{"compound": "monoclinic Sn3C4", "space_group": "C2/m", "method": "PBEsol", "density of states N(E) averaged over approximately EF ± 0.4 eV [states/eV per atom]": 0.089}
{"compound": "tetragonal FePdCu2", "space_group": "I-4m2", "system": "FM configuration", "method": "LDA", "density of states N(E) averaged over approximately EF ± 0.4 eV [states/eV per atom]": 0.809, "spin polarization ratio near the Fermi energy [%]": -62.72, "highest spin moment of any atom [Bohr magnetons]": 2.761}
{"compound": "Ta2IrAl3", "space_group": "P63/mmc", "system": "at 8 GPa", "method": "r²SCAN-L", "density of states N(E) averaged over approximately EF ± 0.4 eV [states/eV per atom]": 0.505}
{"compound": "rhombohedral Hf7Co6", "space_group": "R-3m", "method": "HSE06", "density of states N(E) averaged over approximately EF ± 0.4 eV [states/eV per atom]": 0.595}
{"compound": "monoclinic Ru4Rh2NiAl7", "space_group": "C2/m", "system": "P = 12 GPa", "method": "r2SCAN", "density of states N(E) averaged over approximately EF ± 0.4 eV [states/eV per atom]": 0.265}
{"compound": "tetragonal Cu4IrNiAl6", "space_group": "P4mm", "system": "at the lattice parameters of Ru4IrNiAl6", "method": "PBEsol", "density of states N(E) averaged over approximately EF ± 0.4 eV [states/eV per atom]": 0.268}
{"compound": "triclinic Hf5ZrSe8", "space_group": "P1", "system": "+1% [001] uniaxial strain, lateral dimensions fixed", "method": "MVS", "density of states N(E) averaged over approximately EF ± 0.4 eV [states/eV per atom]": 0.449}
{"compound": "tetragonal CrRh12Zn3", "space_group": "P4/mmm", "system": "at the lattice parameters of CrPt12Zn3", "method": "PBEsol", "density of states N(E) averaged over approximately EF ± 0.4 eV [states/eV per atom]": 1.231, "spin polarization ratio near the Fermi energy [%]": 6.75, "highest spin moment of any atom [Bohr magnetons]": 1.645}
{"compound": "hexagonal YSiGe", "space_group": "P-6m2", "system": "P-6m2-ordered, unlike-pair fraction 100%", "method": "r2SCAN", "density of states N(E) averaged over approximately EF ± 0.4 eV [states/eV per atom]": 0.508, "relative energy vs. P6/mmm ordering [meV/atom]": 6.389}
{"compound": "orthorhombic AgAlSe2 (silver aluminium diselenide)", "space_group": "Amm2", "method": "LDA (VWN)", "density of states N(E) averaged over approximately EF ± 0.4 eV [states/eV per atom]": 0.172}
{"compound": "monoclinic BaEu2Cu6Al3", "space_group": "C2/m", "method": "TM", "density of states N(E) averaged over approximately EF ± 0.4 eV [states/eV per atom]": 1.508, "spin polarization ratio near the Fermi energy [%]": 65.81, "highest spin moment of any atom [Bohr magnetons]": 6.446}
{"compound": "monoclinic SnPt3Te8", "space_group": "P2/m", "system": "-4.5% biaxial strain in (010), no Poisson relaxation", "method": "PBEsol", "remark": "doubtful: it relaxed to a cell whose proportions differ from the given one's by over 8%", "density of states N(E) averaged over approximately EF ± 0.4 eV [states/eV per atom]": 0.366, "elastic strain energy [meV/atom]": 54.58, "average in-plane normal stress (+ tensile, − compressive) [GPa]": -8.779}